Computed values

PBE+D3(BJ) predicts that ScPS2Te2 (C2) has a calculated density of 4.101 g cm⁻³, a mean distance to the closest neighbouring atom of 2.277 Å, a lattice parameter along the a axis of 8.160 Å, a b-axis lattice constant of 8.362 Å, a unit-cell parameter c of 6.061 Å and a β (conventional cell) of 129.3 deg.
SevenNet-0 (machine-learned potential) gives NbNiSi (F-43m, no. 216) ((111) in-plane biaxial strain of -0.75%) a volume per atom of 15.1 Å³/atom.
rigid-ion Morse (force field) predicts that MgZnO2 (Cm) (+1% uniaxial strain along [100]) has an energy difference ΔE with respect to the unstrained lattice of 0.338 meV/atom and a σ_uniaxial (tensile > 0) of 0.900 GPa.
PBE+U gives Ca₄Fe₇Ni₂O₁₇ (P1, no. 1) a magnetization M of 0.27 μ_B/atom.